Relaxed structures from a DFT study of AlH3(N(CH3)3) adsorbed on Al-terminated θ-CuAl2(001) precovered with 0.5 iPr-amd per nm²

They can include metastable forms and reference structures, such as a clean host or a free molecule. Learned potentials proposed many of the starting structures, and made any amorphous part.

A slab (Al81C11Cu30H29N3), relaxed in rev-vdW-DF2 with the first 60 atoms held:
154
Lattice="13.5152 0 0 0 13.5152 0 0 0 27.5" pbc="T T F"
Al 2.275 0.068 6
Al 5.474 0.428 6
Al 13.447 2.275 6
Al 3.131 2.635 6
Al 7.681 2.771 6
Al 10.88 3.131 6
Al 5.338 4.978 6
Al 8.537 5.338 6
Al 13.087 5.474 6
Al 2.771 5.834 6
Al 10.744 7.681 6
Al 0.428 8.041 6
Al 4.978 8.177 6
Al 8.177 8.537 6
Al 2.635 10.384 6
Al 5.834 10.744 6
Al 10.384 10.88 6
Al 0.068 11.24 6
Al 8.041 13.087 6
Al 11.24 13.447 6
Cu 0 0 7.218
Cu 9.461 1.352 7.218
Cu 5.406 2.703 7.218
Cu 1.352 4.055 7.218
Cu 10.812 5.406 7.218
Cu 6.758 6.758 7.218
Cu 2.703 8.109 7.218
Cu 12.164 9.461 7.218
Cu 8.109 10.812 7.218
Cu 4.055 12.164 7.218
Al 3.987 0.924 8.435
Al 7.186 1.284 8.435
Al 11.736 1.419 8.435
Al 1.419 1.779 8.435
Al 9.393 3.627 8.435
Al 12.591 3.987 8.435
Al 3.627 4.122 8.435
Al 6.826 4.482 8.435
Al 1.284 6.33 8.435
Al 4.482 6.69 8.435
Al 9.033 6.826 8.435
Al 12.232 7.186 8.435
Al 6.69 9.033 8.435
Al 9.889 9.393 8.435
Al 0.924 9.529 8.435
Al 4.122 9.889 8.435
Al 12.096 11.736 8.435
Al 1.779 12.096 8.435
Al 6.33 12.232 8.435
Al 9.529 12.591 8.435
Cu 0 0 9.653
Cu 9.461 1.352 9.653
Cu 5.406 2.703 9.653
Cu 1.352 4.055 9.653
Cu 10.812 5.406 9.653
Cu 6.758 6.758 9.653
Cu 2.703 8.109 9.653
Cu 12.164 9.461 9.653
Cu 8.109 10.812 9.653
Cu 4.055 12.164 9.653
Al 13.395 2.27 10.749
Al 2.28 0.086 10.796
Al 5.506 0.421 10.788
Al 3.125 2.642 10.818
Al 7.7 2.802 10.789
Al 10.854 3.108 10.772
Al 2.786 5.839 10.809
Al 10.707 7.681 10.781
Al 0.412 8.01 10.807
Al 2.615 10.391 10.824
Al 5.821 10.702 10.778
Al 10.386 10.916 10.81
Al 0.064 11.254 10.823
Al 8.055 13.083 10.847
Al 11.229 13.462 10.841
Al 5.333 5.013 10.881
Al 8.54 5.338 10.855
Al 13.074 5.457 10.87
Al 4.979 8.156 10.851
Al 8.176 8.526 10.853
Cu 9.454 1.31 12.125
Cu 5.366 2.729 12.121
Cu 1.29 4.037 12.148
Cu 10.821 5.364 12.141
Cu 6.789 6.743 12.136
Cu 2.669 8.136 12.107
Cu 12.154 9.454 12.112
Cu 4.033 12.141 12.112
Cu 13.446 0.049 12.159
Cu 8.142 10.838 12.157
Al 1.525 1.734 13.007
Al 12.439 3.561 12.96
Al 3.6 4.28 13.041
Al 9.869 9.225 13.029
Al 4.252 9.844 13.048
Al 11.95 11.752 13.012
Al 6.311 12.309 13.007
Al 4.003 0.895 13.102
Al 7.151 1.307 13.088
Al 9.338 3.586 13.066
Al 1.231 6.352 13.099
Al 12.228 7.18 13.104
Al 0.913 9.601 13.081
Al 1.738 12.1 13.088
Al 6.837 4.375 13.186
Al 6.76 9.064 13.229
Al 9.078 6.705 13.28
Al 4.389 6.854 13.29
Al 9.421 12.65 13.351
Al 11.483 1.077 13.581
Al 6.645 6.719 14.707
H 6.479 4.943 14.794
H 7.132 8.473 14.83
H 8.388 6.428 14.905
H 8.126 11.165 14.987
H 0.091 2.214 15.248
N 9.335 12.773 15.298
N 11.088 0.819 15.521
H 11.467 3.61 15.656
C 8.466 11.713 15.885
H 0.231 0.596 15.993
C 10.11 0.052 16.051
C 13.381 1.622 16.149
H 6.796 13.109 16.086
H 10.132 10.342 16.154
H 4.314 5.801 16.445
H 4.632 8.225 16.433
H 6.39 11.417 16.428
C 11.889 1.635 16.481
C 11.346 3.063 16.604
C 7.166 12.189 16.561
C 9.235 10.668 16.702
N 6.152 6.795 16.774
H 8.593 9.784 16.844
H 10.273 3.065 16.852
H 5.669 4.734 16.895
H 6.218 8.91 16.871
H 0.428 2.071 16.982
C 5.197 5.705 17.093
C 5.512 8.097 17.079
H 7.85 5.669 17.34
H 8.092 7.436 17.324
H 11.889 3.614 17.388
C 9.874 0.099 17.549
H 11.821 1.163 17.468
C 7.385 6.635 17.577
H 7.262 12.365 17.644
H 9.541 11.025 17.695
H 8.95 13.11 17.818
H 9.797 1.137 17.897
H 5.207 8.129 18.14
H 10.697 13.135 18.103
H 4.896 5.767 18.153
H 7.149 6.677 18.655

A slab (Al81C11Cu30H29N3), relaxed in rev-vdW-DF2 with the first 60 atoms held:
154
Lattice="13.5152 0 0 0 13.5152 0 0 0 27.5" pbc="T T F"
Al 2.275 0.068 6
Al 5.474 0.428 6
Al 13.447 2.275 6
Al 3.131 2.635 6
Al 7.681 2.771 6
Al 10.88 3.131 6
Al 5.338 4.978 6
Al 8.537 5.338 6
Al 13.087 5.474 6
Al 2.771 5.834 6
Al 10.744 7.681 6
Al 0.428 8.041 6
Al 4.978 8.177 6
Al 8.177 8.537 6
Al 2.635 10.384 6
Al 5.834 10.744 6
Al 10.384 10.88 6
Al 0.068 11.24 6
Al 8.041 13.087 6
Al 11.24 13.447 6
Cu 0 0 7.218
Cu 9.461 1.352 7.218
Cu 5.406 2.703 7.218
Cu 1.352 4.055 7.218
Cu 10.812 5.406 7.218
Cu 6.758 6.758 7.218
Cu 2.703 8.109 7.218
Cu 12.164 9.461 7.218
Cu 8.109 10.812 7.218
Cu 4.055 12.164 7.218
Al 3.987 0.924 8.435
Al 7.186 1.284 8.435
Al 11.736 1.419 8.435
Al 1.419 1.779 8.435
Al 9.393 3.627 8.435
Al 12.591 3.987 8.435
Al 3.627 4.122 8.435
Al 6.826 4.482 8.435
Al 1.284 6.33 8.435
Al 4.482 6.69 8.435
Al 9.033 6.826 8.435
Al 12.232 7.186 8.435
Al 6.69 9.033 8.435
Al 9.889 9.393 8.435
Al 0.924 9.529 8.435
Al 4.122 9.889 8.435
Al 12.096 11.736 8.435
Al 1.779 12.096 8.435
Al 6.33 12.232 8.435
Al 9.529 12.591 8.435
Cu 0 0 9.653
Cu 9.461 1.352 9.653
Cu 5.406 2.703 9.653
Cu 1.352 4.055 9.653
Cu 10.812 5.406 9.653
Cu 6.758 6.758 9.653
Cu 2.703 8.109 9.653
Cu 12.164 9.461 9.653
Cu 8.109 10.812 9.653
Cu 4.055 12.164 9.653
Al 2.274 0.088 10.803
Al 5.507 0.421 10.791
Al 13.393 2.272 10.775
Al 3.12 2.639 10.824
Al 7.705 2.808 10.785
Al 10.858 3.113 10.793
Al 2.79 5.837 10.809
Al 10.706 7.682 10.787
Al 0.414 8.004 10.803
Al 4.983 8.163 10.845
Al 2.622 10.387 10.825
Al 5.824 10.708 10.784
Al 10.38 10.901 10.797
Al 0.072 11.243 10.815
Al 11.223 13.444 10.834
Al 5.338 5.012 10.885
Al 8.544 5.34 10.864
Al 13.073 5.452 10.869
Al 8.176 8.532 10.863
Al 8.059 13.08 10.851
Cu 13.456 0.021 12.134
Cu 9.451 1.314 12.108
Cu 5.366 2.728 12.124
Cu 1.3 4.041 12.144
Cu 10.819 5.373 12.141
Cu 6.794 6.749 12.135
Cu 2.677 8.132 12.106
Cu 12.157 9.441 12.105
Cu 4.032 12.146 12.116
Cu 8.146 10.848 12.168
Al 1.478 1.742 13.039
Al 12.465 3.64 13.015
Al 3.604 4.272 13.046
Al 4.256 9.843 13.049
Al 11.932 11.731 12.986
Al 6.309 12.309 13.016
Al 3.967 0.909 13.09
Al 7.154 1.303 13.069
Al 9.37 3.576 13.095
Al 1.237 6.352 13.097
Al 12.235 7.176 13.103
Al 9.878 9.259 13.053
Al 0.914 9.582 13.083
Al 1.736 12.077 13.082
Al 6.861 4.368 13.175
Al 6.769 9.077 13.242
Al 9.088 6.732 13.273
Al 4.399 6.838 13.273
Al 11.531 1.124 13.44
Al 9.429 12.669 13.374
Al 6.659 6.713 14.697
H 6.487 4.941 14.777
H 7.128 8.469 14.836
H 8.4 6.425 14.894
H 13.3 1.374 15.124
H 7.71 11.831 15.144
N 11.41 0.632 15.335
N 9.43 12.91 15.321
C 12.672 1.08 15.991
C 8.299 12.22 15.998
C 10.448 13.477 15.99
H 7.083 0.5 16.092
H 13.477 12.575 16.076
H 11.991 3.128 16.218
H 9.391 10.348 16.227
H 4.423 7.949 16.401
H 4.524 5.529 16.534
H 5.887 8.923 16.685
C 7.335 13.158 16.734
C 13.49 13.496 16.68
H 1.022 0.313 16.754
C 12.536 2.372 16.804
N 6.178 6.825 16.761
C 8.669 10.959 16.792
H 7.758 10.355 16.928
H 0.025 2.771 17.02
H 6.039 4.726 17.026
C 5.34 8.025 17.001
H 6.399 12.617 16.95
C 5.418 5.619 17.168
H 7.996 7.806 17.218
H 8.043 6.028 17.366
C 7.431 6.923 17.545
C 10.551 13.299 17.487
H 7.723 0.026 17.688
H 11.049 12.343 17.713
H 13.147 13.257 17.695
H 12.017 2.241 17.765
H 9.081 11.164 17.789
H 11.129 0.584 17.95
H 9.566 13.278 17.955
H 5.085 8.098 18.073
H 5.119 5.702 18.227
H 7.202 7.006 18.621

A slab (Al81C11Cu30H29N3), relaxed in rev-vdW-DF2 with the first 60 atoms held:
154
Lattice="13.5152 0 0 0 13.5152 0 0 0 27.5" pbc="T T F"
Al 2.275 0.068 6
Al 5.474 0.428 6
Al 13.447 2.275 6
Al 3.131 2.635 6
Al 7.681 2.771 6
Al 10.88 3.131 6
Al 5.338 4.978 6
Al 8.537 5.338 6
Al 13.087 5.474 6
Al 2.771 5.834 6
Al 10.744 7.681 6
Al 0.428 8.041 6
Al 4.978 8.177 6
Al 8.177 8.537 6
Al 2.635 10.384 6
Al 5.834 10.744 6
Al 10.384 10.88 6
Al 0.068 11.24 6
Al 8.041 13.087 6
Al 11.24 13.447 6
Cu 0 0 7.218
Cu 9.461 1.352 7.218
Cu 5.406 2.703 7.218
Cu 1.352 4.055 7.218
Cu 10.812 5.406 7.218
Cu 6.758 6.758 7.218
Cu 2.703 8.109 7.218
Cu 12.164 9.461 7.218
Cu 8.109 10.812 7.218
Cu 4.055 12.164 7.218
Al 3.987 0.924 8.435
Al 7.186 1.284 8.435
Al 11.736 1.419 8.435
Al 1.419 1.779 8.435
Al 9.393 3.627 8.435
Al 12.591 3.987 8.435
Al 3.627 4.122 8.435
Al 6.826 4.482 8.435
Al 1.284 6.33 8.435
Al 4.482 6.69 8.435
Al 9.033 6.826 8.435
Al 12.232 7.186 8.435
Al 6.69 9.033 8.435
Al 9.889 9.393 8.435
Al 0.924 9.529 8.435
Al 4.122 9.889 8.435
Al 12.096 11.736 8.435
Al 1.779 12.096 8.435
Al 6.33 12.232 8.435
Al 9.529 12.591 8.435
Cu 0 0 9.653
Cu 9.461 1.352 9.653
Cu 5.406 2.703 9.653
Cu 1.352 4.055 9.653
Cu 10.812 5.406 9.653
Cu 6.758 6.758 9.653
Cu 2.703 8.109 9.653
Cu 12.164 9.461 9.653
Cu 8.109 10.812 9.653
Cu 4.055 12.164 9.653
Al 2.274 0.088 10.804
Al 5.507 0.42 10.795
Al 13.393 2.272 10.774
Al 3.12 2.639 10.825
Al 7.703 2.805 10.788
Al 10.857 3.112 10.792
Al 2.79 5.837 10.808
Al 10.706 7.681 10.785
Al 0.414 8.005 10.804
Al 4.984 8.164 10.845
Al 2.623 10.389 10.826
Al 5.825 10.71 10.785
Al 10.381 10.903 10.799
Al 0.073 11.244 10.814
Al 11.223 13.445 10.834
Al 5.338 5.011 10.885
Al 8.543 5.339 10.863
Al 13.074 5.454 10.867
Al 8.176 8.531 10.861
Al 8.056 13.079 10.85
Cu 13.456 0.025 12.138
Cu 9.448 1.312 12.109
Cu 5.368 2.726 12.125
Cu 1.3 4.041 12.144
Cu 10.817 5.375 12.139
Cu 6.793 6.748 12.135
Cu 2.676 8.134 12.106
Cu 12.157 9.441 12.105
Cu 4.034 12.147 12.117
Cu 8.148 10.847 12.168
Al 1.476 1.743 13.043
Al 12.462 3.642 13.007
Al 3.604 4.271 13.045
Al 9.877 9.252 13.047
Al 4.258 9.844 13.049
Al 11.943 11.732 12.989
Al 6.311 12.305 13.024
Al 3.965 0.91 13.091
Al 7.155 1.299 13.079
Al 9.37 3.577 13.093
Al 1.238 6.352 13.097
Al 12.235 7.176 13.102
Al 0.913 9.586 13.082
Al 1.736 12.081 13.086
Al 6.86 4.367 13.176
Al 6.769 9.075 13.242
Al 9.085 6.728 13.275
Al 4.396 6.839 13.271
Al 11.527 1.123 13.441
Al 9.435 12.666 13.37
Al 6.653 6.713 14.697
H 6.488 4.94 14.779
H 7.129 8.467 14.836
H 8.395 6.428 14.898
H 7.851 11.629 15.132
H 13.204 1.582 15.166
N 11.383 0.677 15.347
N 9.463 12.861 15.322
C 12.585 1.243 16.024
C 8.404 12.057 15.991
C 10.451 13.475 15.995
H 7.025 0.213 16.127
H 11.726 3.228 16.189
H 9.689 10.309 16.201
H 0.048 12.82 16.164
H 4.472 8.048 16.388
H 4.424 5.618 16.471
C 13.482 0.234 16.75
H 5.981 8.923 16.743
C 7.359 12.885 16.749
H 0.979 0.66 16.835
C 12.31 2.53 16.809
N 6.146 6.81 16.756
C 8.895 10.824 16.764
H 8.053 10.122 16.867
H 5.881 4.718 16.968
C 5.375 8.05 17.014
H 6.48 12.254 16.956
H 13.267 3.017 17.055
C 5.31 5.641 17.122
H 8.011 7.67 17.268
H 7.95 5.89 17.365
C 10.558 13.297 17.492
C 7.39 6.813 17.56
H 11.136 12.388 17.716
H 7.714 13.281 17.711
H 11.766 2.37 17.751
H 9.265 11.049 17.773
H 13.143 13.499 17.763
H 11.062 0.626 17.963
H 9.575 13.19 17.953
H 5.094 8.105 18.08
H 4.997 5.718 18.177
H 7.15 6.879 18.636

A slab (Al81C11Cu30H29N3), relaxed in rev-vdW-DF2 with the first 60 atoms held:
154
Lattice="13.5152 0 0 0 13.5152 0 0 0 27.5" pbc="T T F"
Al 2.275 0.068 6
Al 5.474 0.428 6
Al 13.447 2.275 6
Al 3.131 2.635 6
Al 7.681 2.771 6
Al 10.88 3.131 6
Al 5.338 4.978 6
Al 8.537 5.338 6
Al 13.087 5.474 6
Al 2.771 5.834 6
Al 10.744 7.681 6
Al 0.428 8.041 6
Al 4.978 8.177 6
Al 8.177 8.537 6
Al 2.635 10.384 6
Al 5.834 10.744 6
Al 10.384 10.88 6
Al 0.068 11.24 6
Al 8.041 13.087 6
Al 11.24 13.447 6
Cu 0 0 7.218
Cu 9.461 1.352 7.218
Cu 5.406 2.703 7.218
Cu 1.352 4.055 7.218
Cu 10.812 5.406 7.218
Cu 6.758 6.758 7.218
Cu 2.703 8.109 7.218
Cu 12.164 9.461 7.218
Cu 8.109 10.812 7.218
Cu 4.055 12.164 7.218
Al 3.987 0.924 8.435
Al 7.186 1.284 8.435
Al 11.736 1.419 8.435
Al 1.419 1.779 8.435
Al 9.393 3.627 8.435
Al 12.591 3.987 8.435
Al 3.627 4.122 8.435
Al 6.826 4.482 8.435
Al 1.284 6.33 8.435
Al 4.482 6.69 8.435
Al 9.033 6.826 8.435
Al 12.232 7.186 8.435
Al 6.69 9.033 8.435
Al 9.889 9.393 8.435
Al 0.924 9.529 8.435
Al 4.122 9.889 8.435
Al 12.096 11.736 8.435
Al 1.779 12.096 8.435
Al 6.33 12.232 8.435
Al 9.529 12.591 8.435
Cu 0 0 9.653
Cu 9.461 1.352 9.653
Cu 5.406 2.703 9.653
Cu 1.352 4.055 9.653
Cu 10.812 5.406 9.653
Cu 6.758 6.758 9.653
Cu 2.703 8.109 9.653
Cu 12.164 9.461 9.653
Cu 8.109 10.812 9.653
Cu 4.055 12.164 9.653
Al 5.487 0.445 10.839
Al 3.121 2.591 10.774
Al 7.685 2.816 10.779
Al 10.899 3.126 10.786
Al 13.07 5.468 10.829
Al 2.796 5.82 10.789
Al 10.704 7.672 10.784
Al 0.42 8.028 10.816
Al 4.987 8.197 10.812
Al 8.18 8.511 10.79
Al 2.6 10.416 10.811
Al 5.832 10.732 10.825
Al 10.377 10.879 10.842
Al 8.039 13.084 10.815
Al 11.236 13.428 10.834
Al 2.262 0.056 10.857
Al 13.423 2.256 10.85
Al 5.353 4.972 10.854
Al 8.519 5.35 10.855
Al 0.061 11.26 10.88
Cu 13.481 -0.001 12.134
Cu 9.471 1.335 12.107
Cu 1.296 4.047 12.115
Cu 10.754 5.421 12.141
Cu 6.738 6.733 12.128
Cu 2.693 8.131 12.109
Cu 12.135 9.433 12.143
Cu 8.112 10.775 12.13
Cu 4.096 12.176 12.117
Cu 5.416 2.744 12.155
Al 9.259 3.613 12.992
Al 12.478 3.853 13.048
Al 3.566 4.158 13.025
Al 12.296 7.136 13.049
Al 9.775 9.067 13.016
Al 0.96 9.635 13.045
Al 3.863 0.978 13.053
Al 7.198 1.316 13.104
Al 1.276 6.335 13.09
Al 4.424 6.651 13.054
Al 6.66 9.012 13.105
Al 4.164 9.888 13.094
Al 6.396 12.316 13.076
Al 9.556 12.561 13.074
Al 1.385 1.854 13.239
Al 12.011 11.65 13.187
Al 11.647 1.348 13.27
Al 1.932 12.144 13.272
Al 6.738 4.538 13.367
Al 8.832 6.544 13.446
Al 0.066 13.412 14.704
H 0.74 1.582 14.829
H 12.643 11.896 14.797
H 12.019 0.717 14.901
H 4.992 3.745 15.13
H 10.602 6.775 15.135
N 6.731 4.79 15.314
N 8.716 6.02 15.337
C 5.589 4.114 15.988
C 7.753 5.343 15.987
C 9.976 6.463 15.999
H 10.795 4.448 16.05
H 4.402 5.929 16.091
H 6.671 2.237 16.225
H 9.289 8.505 16.254
H 2.605 13.017 16.38
H 2.085 1.189 16.629
H 0.996 11.205 16.6
C 4.646 5.067 16.73
C 10.803 5.359 16.669
H 11.848 5.698 16.745
C 5.93 2.839 16.773
C 9.833 7.742 16.832
N 0.539 13.262 16.768
H 5.017 2.23 16.87
C 1.951 0.156 16.974
H 3.704 4.542 16.956
H 10.835 8.139 17.059
H 12.837 11.56 17.102
H 13.281 1.672 17.171
C 0.37 11.861 17.222
H 12.117 0.336 17.386
C 13.16 0.643 17.537
C 7.864 5.132 17.479
H 8.349 4.164 17.678
H 10.463 5.103 17.682
H 5.049 5.446 17.68
H 6.311 3.029 17.785
H 9.307 7.596 17.786
H 2.212 0.079 18.043
H 6.882 5.114 17.953
H 8.456 5.913 17.957
H 0.667 11.768 18.281
H 13.408 0.601 18.611

A slab (Al81C11Cu30H29N3), relaxed in rev-vdW-DF2 with the first 60 atoms held:
154
Lattice="13.5152 0 0 0 13.5152 0 0 0 27.5" pbc="T T F"
Al 2.275 0.068 6
Al 5.474 0.428 6
Al 13.447 2.275 6
Al 3.131 2.635 6
Al 7.681 2.771 6
Al 10.88 3.131 6
Al 5.338 4.978 6
Al 8.537 5.338 6
Al 13.087 5.474 6
Al 2.771 5.834 6
Al 10.744 7.681 6
Al 0.428 8.041 6
Al 4.978 8.177 6
Al 8.177 8.537 6
Al 2.635 10.384 6
Al 5.834 10.744 6
Al 10.384 10.88 6
Al 0.068 11.24 6
Al 8.041 13.087 6
Al 11.24 13.447 6
Cu 0 0 7.218
Cu 9.461 1.352 7.218
Cu 5.406 2.703 7.218
Cu 1.352 4.055 7.218
Cu 10.812 5.406 7.218
Cu 6.758 6.758 7.218
Cu 2.703 8.109 7.218
Cu 12.164 9.461 7.218
Cu 8.109 10.812 7.218
Cu 4.055 12.164 7.218
Al 3.987 0.924 8.435
Al 7.186 1.284 8.435
Al 11.736 1.419 8.435
Al 1.419 1.779 8.435
Al 9.393 3.627 8.435
Al 12.591 3.987 8.435
Al 3.627 4.122 8.435
Al 6.826 4.482 8.435
Al 1.284 6.33 8.435
Al 4.482 6.69 8.435
Al 9.033 6.826 8.435
Al 12.232 7.186 8.435
Al 6.69 9.033 8.435
Al 9.889 9.393 8.435
Al 0.924 9.529 8.435
Al 4.122 9.889 8.435
Al 12.096 11.736 8.435
Al 1.779 12.096 8.435
Al 6.33 12.232 8.435
Al 9.529 12.591 8.435
Cu 0 0 9.653
Cu 9.461 1.352 9.653
Cu 5.406 2.703 9.653
Cu 1.352 4.055 9.653
Cu 10.812 5.406 9.653
Cu 6.758 6.758 9.653
Cu 2.703 8.109 9.653
Cu 12.164 9.461 9.653
Cu 8.109 10.812 9.653
Cu 4.055 12.164 9.653
Al 2.299 0.071 10.771
Al 5.455 0.411 10.846
Al 3.14 2.595 10.776
Al 7.673 2.774 10.813
Al 10.923 3.122 10.792
Al 5.324 4.972 10.806
Al 8.525 5.31 10.8
Al 13.098 5.481 10.806
Al 2.791 5.818 10.808
Al 10.727 7.694 10.813
Al 0.413 8.023 10.815
Al 4.981 8.211 10.783
Al 8.195 8.536 10.807
Al 2.608 10.398 10.797
Al 5.832 10.763 10.846
Al 10.374 10.898 10.819
Al 0.078 11.243 10.823
Al 7.986 13.092 10.762
Al 11.234 13.426 10.803
Al 13.469 2.265 10.858
Cu 0.019 0.008 12.132
Cu 9.471 1.362 12.103
Cu 1.376 4.001 12.142
Cu 10.814 5.411 12.115
Cu 6.757 6.733 12.115
Cu 2.672 8.09 12.116
Cu 12.159 9.475 12.136
Cu 4.075 12.15 12.117
Cu 5.382 2.638 12.151
Cu 8.051 10.834 12.156
Al 7.181 1.101 12.972
Al 1.763 1.642 12.996
Al 9.329 3.66 13.035
Al 6.58 9.012 13.009
Al 11.754 1.467 13.068
Al 12.585 3.956 13.087
Al 3.666 4.174 13.053
Al 6.831 4.445 13.092
Al 1.235 6.298 13.078
Al 4.473 6.671 13.078
Al 9.043 6.872 13.073
Al 12.278 7.174 13.078
Al 9.86 9.365 13.085
Al 0.947 9.621 13.066
Al 4.099 9.856 13.068
Al 12.016 11.781 13.077
Al 1.81 12.11 13.108
Al 9.509 12.603 13.079
Al 6.244 12.112 13.396
Al 4.283 0.705 13.466
H 7.101 10.4 15.128
H 3.764 2.342 15.201
N 6.004 12.107 15.33
N 4.701 0.532 15.363
H 9.543 1.707 15.383
C 6.722 10.979 15.994
C 5.388 13.09 16.014
C 4.104 1.716 16.054
H 8.629 12.007 16.13
H 2.139 0.801 16.191
H 5.973 2.808 16.167
H 4.902 9.796 16.166
H 8.296 2.587 16.332
H 11.21 3.297 16.287
C 9.02 1.762 16.355
H 8.488 0.817 16.53
H 11.537 0.872 16.506
C 5.818 9.991 16.744
C 2.811 1.408 16.818
C 5.093 2.613 16.801
C 7.989 11.369 16.761
H 6.353 9.035 16.856
H 4.612 3.582 17.004
H 8.56 10.457 16.993
H 2.297 2.354 17.051
C 10.667 3.295 17.249
H 9.916 4.096 17.248
C 10.99 0.9 17.465
N 9.987 1.992 17.454
C 5.523 13.154 17.514
H 10.478 13.457 17.621
H 7.798 11.893 17.707
H 6.444 0.174 17.797
H 2.966 0.877 17.767
H 5.44 2.212 17.76
H 5.53 10.319 17.751
H 4.685 0.159 17.977
H 5.586 12.158 17.953
H 11.373 3.465 18.072
H 11.696 1.067 18.289
H 7.939 3.236 18.96
H 8.286 0.542 19.169
Al 8.954 2.014 19.229
H 10.146 2.234 20.281

A slab (Al81C11Cu30H29N3), relaxed in rev-vdW-DF2 with the first 60 atoms held:
154
Lattice="13.5152 0 0 0 13.5152 0 0 0 30" pbc="T T F"
Al 2.275 0.068 6
Al 5.474 0.428 6
Al 13.447 2.275 6
Al 3.131 2.635 6
Al 7.681 2.771 6
Al 10.88 3.131 6
Al 5.338 4.978 6
Al 8.537 5.338 6
Al 13.087 5.474 6
Al 2.771 5.834 6
Al 10.744 7.681 6
Al 0.428 8.041 6
Al 4.978 8.177 6
Al 8.177 8.537 6
Al 2.635 10.384 6
Al 5.834 10.744 6
Al 10.384 10.88 6
Al 0.068 11.24 6
Al 8.041 13.087 6
Al 11.24 13.447 6
Cu 0 0 7.218
Cu 9.461 1.352 7.218
Cu 5.406 2.703 7.218
Cu 1.352 4.055 7.218
Cu 10.812 5.406 7.218
Cu 6.758 6.758 7.218
Cu 2.703 8.109 7.218
Cu 12.164 9.461 7.218
Cu 8.109 10.812 7.218
Cu 4.055 12.164 7.218
Al 3.987 0.924 8.435
Al 7.186 1.284 8.435
Al 11.736 1.419 8.435
Al 1.419 1.779 8.435
Al 9.393 3.627 8.435
Al 12.591 3.987 8.435
Al 3.627 4.122 8.435
Al 6.826 4.482 8.435
Al 1.284 6.33 8.435
Al 4.482 6.69 8.435
Al 9.033 6.826 8.435
Al 12.232 7.186 8.435
Al 6.69 9.033 8.435
Al 9.889 9.393 8.435
Al 0.924 9.529 8.435
Al 4.122 9.889 8.435
Al 12.096 11.736 8.435
Al 1.779 12.096 8.435
Al 6.33 12.232 8.435
Al 9.529 12.591 8.435
Cu 0 0 9.653
Cu 9.461 1.352 9.653
Cu 5.406 2.703 9.653
Cu 1.352 4.055 9.653
Cu 10.812 5.406 9.653
Cu 6.758 6.758 9.653
Cu 2.703 8.109 9.653
Cu 12.164 9.461 9.653
Cu 8.109 10.812 9.653
Cu 4.055 12.164 9.653
Al 2.299 0.075 10.771
Al 3.14 2.597 10.78
Al 7.677 2.773 10.814
Al 10.918 3.122 10.799
Al 5.329 4.97 10.807
Al 8.529 5.305 10.805
Al 13.094 5.48 10.805
Al 2.795 5.816 10.801
Al 10.729 7.693 10.813
Al 0.413 8.025 10.815
Al 4.985 8.216 10.779
Al 8.198 8.537 10.805
Al 2.609 10.4 10.798
Al 5.833 10.767 10.848
Al 10.377 10.901 10.816
Al 0.079 11.245 10.824
Al 7.987 13.094 10.769
Al 11.237 13.43 10.809
Al 5.458 0.414 10.851
Al 13.465 2.267 10.858
Cu 0.016 0.012 12.135
Cu 9.475 1.358 12.106
Cu 5.387 2.645 12.146
Cu 1.375 4.001 12.142
Cu 10.811 5.406 12.117
Cu 6.767 6.731 12.115
Cu 2.676 8.091 12.114
Cu 12.163 9.475 12.135
Cu 4.076 12.158 12.12
Cu 8.054 10.836 12.156
Al 7.189 1.122 12.985
Al 1.757 1.646 13.003
Al 6.587 9.011 13.01
Al 11.748 1.466 13.085
Al 9.352 3.64 13.074
Al 12.583 3.952 13.087
Al 3.664 4.169 13.056
Al 6.853 4.439 13.084
Al 1.221 6.302 13.051
Al 4.481 6.66 13.054
Al 9.05 6.878 13.071
Al 12.264 7.176 13.082
Al 9.866 9.371 13.084
Al 0.955 9.63 13.062
Al 4.11 9.859 13.06
Al 12.018 11.778 13.076
Al 1.814 12.125 13.114
Al 9.514 12.6 13.082
Al 6.25 12.132 13.38
Al 4.276 0.721 13.463
H 7.129 10.44 15.128
H 3.888 2.433 15.18
N 6.019 12.139 15.319
N 4.748 0.584 15.352
H 2.794 7.909 15.702
C 4.219 1.806 16.036
C 6.743 11.021 15.989
C 5.441 13.147 15.998
H 6.164 2.777 16.124
H 4.963 9.787 16.107
H 2.194 1.044 16.211
H 2.894 6.174 16.159
H 8.576 12.177 16.219
H 0.416 7.86 16.402
C 3.012 7.204 16.526
C 5.261 2.676 16.746
C 5.83 10.042 16.735
C 2.936 1.565 16.837
C 8.006 11.411 16.768
H 4.834 3.68 16.897
H 0.606 6.138 16.869
H 4.048 7.344 16.865
H 6.384 9.112 16.94
H 8.65 10.524 16.868
H 2.514 2.534 17.145
C 0.691 7.175 17.223
H 1.967 9.533 17.331
C 5.639 13.247 17.492
H 6.583 0.256 17.701
H 3.087 0.97 17.748
H 5.555 2.3 17.733
N 2.086 7.428 17.661
H 5.462 10.422 17.699
H 7.805 11.786 17.78
H 4.832 0.285 17.973
H 5.698 12.262 17.955
H 0.013 7.323 18.073
C 2.213 8.824 18.141
H 2.424 4.724 18.406
H 3.243 8.995 18.479
H 1.529 8.98 18.984
Al 2.586 6.132 19.181
H 4.095 6.613 19.468
H 1.465 6.502 20.272
